Calculated properties

HfZn16 [Cmcm], neutral missing Hf atom, under hafnium-rich conditions by DFT (r2SCAN) -> ΔEf 2.56 eV
Ag3Si5As6 [I-43m], neutral missing Ag atom, under silver-rich conditions by r²SCAN+rVV10 -> ΔEf 0.65 eV
Ba5BiO7 [C2/m], neutral missing Ba atom, under barium-rich conditions by r²SCAN+rVV10 -> ΔEf 3.95 eV
K12BaY13SbS25 [P1], neutral missing S atom, under sulfur-rich conditions by DFT (r2SCAN) -> ΔEf 5.19 eV
Pt3In5 [I4/m], neutral missing Pt atom, under platinum-rich conditions by DFT (r2SCAN) -> ΔEf -0.12 eV
Zn9In14Te6Se24 [C2], neutral Te vacancy, Te-rich by r²SCAN+rVV10 -> ΔEf 2.98 eV
Sr4CaSi2Sb [I4/mcm], neutral missing Ca atom, under calcium-rich conditions by DFT (r2SCAN) -> ΔEf 1.00 eV
Ti4CuAu3 [P4mm], neutral Cu vacancy, Cu-rich by DFT (r2SCAN) -> ΔEf 1.25 eV
KMg2V4Si8O24 [C2/m], neutral missing K atom, under potassium-rich conditions by DFT (r2SCAN) -> ΔEf 1.42 eV
Rb6Cu3Mn2TaSe4S8 [Fddd], neutral missing Cu atom, under copper-rich conditions by DFT (r2SCAN) -> ΔEf 1.70 eV
sarcopside-type Ni3(PO4)2 [P21/c], neutral missing O atom, under oxygen-rich conditions by r²SCAN+U -> ΔEf 4.87 eV
Sc2CoGa [Fm-3m], neutral missing Co atom, under cobalt-rich conditions by DFT (r2SCAN) -> ΔEf 0.98 eV
Ag24Cd7O32 [I23], neutral missing O atom, under oxygen-rich conditions by DFT (r2SCAN) -> ΔEf 0.57 eV
KBa2BiI2 [R-3m], neutral I vacancy, I-rich by r²SCAN+rVV10 -> ΔEf 3.87 eV
LaYCdSe4 [Imma], neutral missing Se atom, under selenium-rich conditions by r²SCAN+rVV10 -> ΔEf 3.10 eV
CsBa7Zr8O24 [Pm-3m], neutral missing O atom, under oxygen-rich conditions by DFT (r2SCAN) -> ΔEf 0.34 eV
K2HgSe [Fm-3m], neutral Se vacancy, Se-rich by r²SCAN+rVV10 -> ΔEf 3.86 eV
Cu3TaTe4 [P-43m], neutral missing Te atom, under tellurium-rich conditions by DFT (r2SCAN) -> ΔEf 3.89 eV
YVO4 [I41/amd], neutral missing O atom, under oxygen-rich conditions by PBE0 -> ΔEf 5.15 eV
CaFe4(AsO4)2(SO4)4 [P-1], neutral missing O atom, under oxygen-rich conditions by r²SCAN+rVV10 -> ΔEf 2.20 eV
Sr4LaAsSe4 [P42/m], neutral missing Se atom, under selenium-rich conditions by r²SCAN+rVV10 -> ΔEf 4.96 eV
Li2HfSe3 [C2/m], neutral missing Se atom, under selenium-rich conditions by DFT (r2SCAN) -> ΔEf 4.18 eV
Mg10Zn10Ge2Si18AsN39 [P1], neutral missing Zn atom, under zinc-rich conditions by DFT (r2SCAN) -> ΔEf 2.22 eV
Pr8O7Br8 [P-4m2], neutral Pr vacancy, Pr-rich by r²SCAN+rVV10 -> ΔEf 4.21 eV
Na2CdO2 [I4/mmm], neutral missing Cd atom, under cadmium-rich conditions by DFT (r2SCAN) -> ΔEf 3.42 eV
BeMnHfO4 [Pnma], neutral missing O atom, under oxygen-rich conditions by r²SCAN+U -> ΔEf 6.73 eV
TlBa2NbO6 [Fm-3m], neutral O vacancy, O-rich by hybrid DFT (HSE06) -> ΔEf 2.27 eV
K2ZnSb(SH)S3 [P-1], neutral Zn vacancy, Zn-rich by DFT (r2SCAN) -> ΔEf 3.12 eV
NaWS3 [P-1], neutral missing W atom, under tungsten-rich conditions by r²SCAN+rVV10 -> ΔEf 3.38 eV
V2SiO4 [Fd-3m], neutral V vacancy, V-rich by r²SCAN+U -> ΔEf 1.45 eV
Zr4Pd3CuSn4 [P-43m], neutral missing Zr atom, under zirconium-rich conditions by DFT (r2SCAN) -> ΔEf 1.74 eV
Mg5PdCd4Si10P20 [I-4], neutral missing Mg atom, under magnesium-rich conditions by DFT (r2SCAN) -> ΔEf 4.08 eV